Simulation summary

compound  symmetry  system  method  remark  result
Al3Nb (niobium trialuminide)  I4/mmm, no. 139  randomly distributed Al vacancies, 6.2 point defects per 100 sites of the D0₂₂ lattice, corresponding to 8% of the aluminum sites, atomic motion neglected, mean over crystal directions  PBEsol + Kubo-Greenwood  not checked against measurements; unreliable and perhaps mostly an artifact, as the method gives even the perfect crystal a sizable resistivity; the host has few or slow carriers, so it may be off severalfold  ρ_0 155 micro-ohm cm; specific residual resistivity of the defects ρ_0/c 25 μΩ cm per % of sites
W2N (ditungsten nitride)  I4_1/amd, no. 141  randomly distributed O_N substitutional defects, N-site fraction 9%, overall site fraction 3.1/100, no phonons, direction-averaged  r2SCAN + Kubo-Greenwood on PBEsol geometries  not checked against measurements  ρ_0 29.3 micro-ohm cm; specific residual resistivity of the defects ρ_0/c 9.4 μΩ cm per % of sites
Pd2Si (dipalladium silicide)  P-62m, no. 189  randomly distributed Si_Pd substitutional defects, Pd-site fraction 5%, overall site fraction 3.2/100, no phonons, direction-averaged  PBEsol + Kubo-Greenwood  not checked against measurements; part may come from the host's own distortion; a cell changed shape, which a film might not allow  ρ_0 115 micro-ohm cm; specific residual resistivity of the defects ρ_0/c 36 μΩ cm per % of sites
intermetallic Mo3Al  Pm-3n, no. 223  randomly distributed Al_Mo substitutional defects, Mo-site fraction 4%, overall site fraction 3.1/100, no phonons, direction-averaged  PBEsol + Kubo-Greenwood  not checked against measurements  ρ_0 105 micro-ohm cm; specific residual resistivity of the defects ρ_0/c 34 μΩ cm per % of sites
intermetallic Al2Y  Fd-3m, no. 227  randomly distributed Y vacancies, Y-site fraction 18%, overall site fraction 5.9/100, no phonons, direction-averaged  PBEsol + Kubo-Greenwood  not checked against measurements  ρ_0 106 micro-ohm cm; specific residual resistivity of the defects ρ_0/c 18 μΩ cm per % of sites
amorphous CuAl2  -  melt-quenched, atoms at rest  LDA + Kubo-Greenwood on PBEsol geometries  the same calculation in r2SCAN missed its lab check on glasses; a learned potential made the glass  ρ_res 34.1 micro-ohm cm
TaN (tantalum(III) nitride)  Fm-3m, no. 225  randomly distributed Cl_N substitutional defects, N-site fraction 12%, overall site fraction 5.8/100, no phonons, direction-averaged  PBEsol + Kubo-Greenwood  not checked against measurements; the perfect host distorts too; part may come from the host's own distortion; the lattice partly rebuilt itself on relaxing; a cell changed shape, which a film might not allow  ρ_0 190 micro-ohm cm; specific residual resistivity of the defects ρ_0/c 33 μΩ cm per % of sites
non-crystalline Cu80N20  -  melt-quenched, static structure  PBEsol + Kubo-Greenwood  the same calculation in r2SCAN missed its lab check on glasses; some light atoms bonded to each other; partly a metal with trapped N2 molecules; its elements have begun to separate, so it may depend on the cell's size; not fully relaxed; a learned potential made the glass  ρ_res 204 micro-ohm cm
Ti  P63/mmc  randomly placed interstitial H atoms, 6.2 per 100 lattice sites, atoms at rest, averaged over directions  LDA + Kubo-Greenwood on PBEsol geometries  not checked against measurements; the extrapolation to zero broadening is over 20% unsure; may be somewhat high, as the method gives the perfect crystal a resistivity too  ρ_0 32.4 micro-ohm cm; specific residual resistivity of the defects ρ_0/c 5.2 μΩ cm per % of sites
non-crystalline NbSi2  -  melt-quenched, static structure  LDA + Kubo-Greenwood on PBEsol geometries  the same calculation in r2SCAN missed its lab check on glasses; such Si-rich glasses come out far too low; a learned potential made the glass  ρ_res 201 micro-ohm cm
TiSi2 (titanium disilicide)  Fddd, no. 70  randomly distributed Ti_Si substitutional defects, Si-site fraction 4%, overall site fraction 2.9/100, no phonons, direction-averaged  LDA + Kubo-Greenwood on PBEsol geometries  not checked against measurements  ρ_0 74.2 micro-ohm cm; specific residual resistivity of the defects ρ_0/c 26 μΩ cm per % of sites
PtSi (platinum monosilicide)  Pnma, no. 62  randomly distributed Si_Pt substitutional defects, Pt-site fraction 6%, overall site fraction 3.0/100, no phonons, direction-averaged  r2SCAN + Kubo-Greenwood on PBEsol geometries  not checked against measurements; the perfect host distorts too; part may come from the host's own distortion; many defects may have changed form on relaxing  ρ_0 96.9 micro-ohm cm; specific residual resistivity of the defects ρ_0/c 32 μΩ cm per % of sites
non-crystalline Mo54Si36C10  -  melt-quenched, static structure  r2SCAN + Kubo-Greenwood on PBEsol geometries  this method missed its lab check on glasses; a learned potential made the glass  ρ_res 185 micro-ohm cm
RuSi (ruthenium monosilicide)  Pm-3m, no. 221  chemical (antisite) disorder, S_LRO = 0.91, versus 1 for the ordered crystal and 0 for random site occupancy, static ions, orientational average  PBEsol + Kubo-Greenwood  not checked against measurements  ρ_0 113 micro-ohm cm
intermetallic Cu3Al  Pmmn, no. 59  chemical (antisite) disorder, S_LRO = 0.00, versus 1 for the ordered crystal and 0 for random site occupancy, static ions, orientational average  LDA + Kubo-Greenwood on PBEsol geometries  not checked against measurements; over 15% unsure, as the sampled cells differ  ρ_0 23.2 micro-ohm cm
Ru (elemental ruthenium)  P6_3/mmc, no. 194  randomly distributed Al_Ru substitutional defects, mean over directions with stationary atoms, 12.0 defects for every 100 sites of the host lattice  r2SCAN + Kubo-Greenwood on PBEsol geometries  not checked against measurements  ρ_0 73.0 micro-ohm cm; specific residual resistivity of the defects ρ_0/c 6.1 μΩ cm per % of sites
Ni2Si (dinickel silicide)  Pnma, no. 62  randomly distributed Si_Ni substitutional defects, Ni-site fraction 5%, overall site fraction 3.1/100, no phonons, direction-averaged  r2SCAN + Kubo-Greenwood on PBEsol geometries  not checked against measurements  ρ_0 43.2 micro-ohm cm; specific residual resistivity of the defects ρ_0/c 14 μΩ cm per % of sites
intermetallic Pt2Al3  P-3m1, no. 164  randomly distributed Al_Pt substitutional defects, Pt-site fraction 15%, overall site fraction 6.0/100, no phonons, direction-averaged  LDA + Kubo-Greenwood on PBEsol geometries  not checked against measurements  ρ_0 74.8 micro-ohm cm; specific residual resistivity of the defects ρ_0/c 12 μΩ cm per % of sites
intermetallic Al2Ca  Fd-3m, no. 227  chemical (antisite) disorder, S_LRO = 0.01, versus 1 for the ordered crystal and 0 for random site occupancy, static ions, orientational average  PBEsol + Kubo-Greenwood  not checked against measurements; the lattice partly rebuilt itself on relaxing; a cell changed shape, which a film might not allow  ρ_0 149 micro-ohm cm
NiAl (nickel monoaluminide)  Pm-3m, no. 221  randomly distributed C interstitials, c = 2.8/100 per lattice site, initialized at the position found in a DFT site search, static ions, averaged over current directions  r2SCAN + Kubo-Greenwood on PBEsol geometries  not checked against measurements; the interstitials may not be on their most stable site; another site could change it twofold or more; many interstitials left their starting site  ρ_0 28.6 micro-ohm cm; specific residual resistivity of the defects ρ_0/c 10 μΩ cm per % of sites
MoSi2 (moly disilicide)  I4/mmm, no. 139  randomly distributed Mo_Si substitutional defects, Si-site fraction 9%, overall site fraction 5.8/100, no phonons, direction-averaged  PBEsol + Kubo-Greenwood  not checked against measurements; the true value may be far higher, owing to localization; the host has few or slow carriers, so it may be off severalfold; run without spin, though such a defect may be magnetic  ρ_0 394 micro-ohm cm; specific residual resistivity of the defects ρ_0/c 68 μΩ cm per % of sites
Ir (iridium)  Fm-3m, no. 225  randomly distributed B interstitials, mean over directions with stationary atoms, 2.9 defects for every 100 sites of the host lattice  r2SCAN + Kubo-Greenwood on PBEsol geometries  not checked against measurements; spin-orbit coupling, which is left out, would probably raise it  ρ_0 5.2 micro-ohm cm; specific residual resistivity of the defects ρ_0/c 1.8 μΩ cm per % of sites
WSi2 (tungsten silicide)  I4/mmm, no. 139  chemical (antisite) disorder, S_LRO = 0.76, versus 1 for the ordered crystal and 0 for random site occupancy, static ions, orientational average  PBEsol + Kubo-Greenwood  not checked against measurements; the true value may be far higher, owing to localization; the host has few or slow carriers, so it may be off severalfold; spin-orbit coupling, which is left out, would probably raise it  ρ_0 300 micro-ohm cm
non-crystalline AuAl2  -  melt-quenched, static structure  LDA + Kubo-Greenwood on PBEsol geometries  the same calculation in r2SCAN missed its lab check on glasses; a learned potential made the glass  ρ_res 73.9 micro-ohm cm
RuAl (ruthenium monoaluminide)  Pm-3m, no. 221  randomly distributed Cu_Ru substitutional defects, Ru-site fraction 24%, overall site fraction 11.8/100, no phonons, direction-averaged  PBEsol + Kubo-Greenwood  not checked against measurements  ρ_0 56.4 micro-ohm cm; specific residual resistivity of the defects ρ_0/c 4.8 μΩ cm per % of sites
RhAl (rhodium aluminide)  Pm-3m, no. 221  randomly distributed Cu_Al substitutional defects, Al-site fraction 24%, overall site fraction 11.8/100, no phonons, direction-averaged  r2SCAN + Kubo-Greenwood on PBEsol geometries  not checked against measurements  ρ_0 36.8 micro-ohm cm; specific residual resistivity of the defects ρ_0/c 3.1 μΩ cm per % of sites
IrSi (iridium monosilicide)  Pnma, no. 62  randomly distributed O interstitials, mean over directions with stationary atoms, 12.0 defects for every 100 sites of the host lattice  r2SCAN + Kubo-Greenwood on PBEsol geometries  not checked against measurements; the true value may be far higher, owing to localization; part may come from the host's own distortion; a cell changed shape, which a film might not allow  ρ_0 473 micro-ohm cm; specific residual resistivity of the defects ρ_0/c 39 μΩ cm per % of sites
Al3Sc (scandium trialuminide)  Pm-3m, no. 221  randomly distributed C interstitials, mean over directions with stationary atoms, 5.8 defects for every 100 sites of the host lattice  PBEsol + Kubo-Greenwood  not checked against measurements  ρ_0 70.9 micro-ohm cm; specific residual resistivity of the defects ρ_0/c 12 μΩ cm per % of sites
Ta2N (tantalum heminitride)  P-3m1, no. 164  randomly distributed Si_Ta substitutional defects, Ta-site fraction 5%, overall site fraction 3.0/100, no phonons, direction-averaged  PBEsol + Kubo-Greenwood  not checked against measurements; many defects may have changed form on relaxing  ρ_0 38.8 micro-ohm cm; specific residual resistivity of the defects ρ_0/c 13 μΩ cm per % of sites
TaC (tantalum(IV) carbide)  Fm-3m, no. 225  randomly distributed S_C substitutional defects, C-site fraction 6%, overall site fraction 2.9/100, no phonons, direction-averaged  PBEsol + Kubo-Greenwood  not checked against measurements  ρ_0 29.4 micro-ohm cm; specific residual resistivity of the defects ρ_0/c 10 μΩ cm per % of sites
intermetallic IrAl  Pm-3m, no. 221  randomly distributed Cu_Al substitutional defects, Al-site fraction 6%, overall site fraction 2.8/100, no phonons, direction-averaged  LDA + Kubo-Greenwood on PBEsol geometries  not checked against measurements; the extrapolation to zero broadening is over 20% unsure; spin-orbit coupling, which is left out, would probably raise it  ρ_0 15.7 micro-ohm cm; specific residual resistivity of the defects ρ_0/c 5.5 μΩ cm per % of sites
W (wolfram)  Im-3m, no. 229  randomly distributed C interstitials, mean over directions with stationary atoms, 3.0 defects for every 100 sites of the host lattice  LDA + Kubo-Greenwood on PBEsol geometries  not checked against measurements; spin-orbit coupling, which is left out, would probably raise it  ρ_0 18.7 micro-ohm cm; specific residual resistivity of the defects ρ_0/c 6.2 μΩ cm per % of sites